Calculated properties

1. LiBaP [P-6m2]: r2SCAN+rVV10 static εr 20.6
2. NaMgF₃ [R3c, no. 161]: DFT-r2SCAN optical permittivity ε_opt 1.89, minimum optical vibrational frequency 89 cm-1, ω_max(Γ) with LO–TO splitting 600 cm-1, reciprocal effective permittivity for polarons (1/ε∞ − 1/ε0) 0.394
3. InNbCl6 [P312]: DFT-HSE06 calculated smallest direct band-gap energy Eg,dir 1.10 eV
4. Sr2SnS3F2 [Pnma]: DFT-r2SCAN highest Γ-point phonon frequency without LO–TO splitting 426 cm-1, Raman shift of the strongest line from 120 to 400 cm⁻¹ 304 cm-1, Raman efficiency of the most intense line between 120 and 400 cm⁻¹ 742.6 10⁻⁹ per cm and steradian, total Raman dS/dΩ (non-LO modes, 120–400 cm⁻¹) 1593.7 10⁻⁹ per cm and steradian, Raman area ratio A_peak/A_total (strongest peak within 120–400 cm⁻¹ over full spectrum) 43 %
5. Li₄Sr₃Ti₂N₆ [C2/m, no. 12]: r2SCAN with independent particles and HSE06's gap, at long wavelengths IPA birefringence Δn(0) in the static limit 0.145, static refractive index in the independent-particle approximation 2.28
6. Al₃BS₆ [P1, no. 1]: time-dependent LDA position of the main maximum of −Im(1/ε) in TD-DFT 19.4 eV
7. TcIr₂ [P2/m, no. 10]: DFT-r2SCAN calculated density 18.87 g/cm^3, ΔE vs. competing phases 57 meV atom⁻¹, atomization energy per atom 7.03 eV/atom, density of states at the Fermi level 0.85 per eV per atom
8. ZnMoTeO₆ [P2₁2₁2, no. 18]: G0W0 with spin-orbit coupling calculated band-gap energy 4.81 eV
9. Ca₇NiGe [P6̄m2, no. 187]: DFT-r2SCAN ΔHf -0.20 eV/atom
10. norsethite BaMg(CO₃)₂ [R3̄c, no. 167]: DFT-r2SCAN magnetic moment per atom 0.00 μB/atom
11. NbO₂(ClO₂) [P2₁, no. 4]: r2SCAN+rVV10 calculated density 3.69 g/cm^3, ΔE vs. competing phases 217 meV atom⁻¹, atomization energy per atom 4.79 eV/atom
12. CaSb₂O₆ [P321, no. 150]: DFT-r2SCAN maximum eigenvalue of the hole effective-mass tensor 27.66 m0, energy separation to the next band at the valence band maximum 0.10 eV, closest approach in energy of the next band to the lowest conduction band in the vicinity of the CBM 2.16 eV, smallest separation ΔE_min to the next band for near-edge hole states 0.00 eV, absolute CBM offset between spin channels 0.00 eV, depth of the highest opposite-spin valence state below the valence band maximum 0.00 eV
13. SnI₂ [P3̄m1, no. 164]: optB86b-vdW V/N 40.5 A^3/atom
14. Ba₂CaF₆ [Immm, no. 71]: DFT-r2SCAN calculated density 4.51 g/cm^3, ΔE vs. competing phases 43 meV atom⁻¹, atomization energy per atom 5.43 eV/atom
15. CsTaS₃ [P6₃mc, no. 186]: r2SCAN+rVV10 V/N 27.5 A^3/atom
16. MgAlCrO₄ spinel [Imma, no. 74]: r2SCAN+U magnetic moment per atom 0.00 μB/atom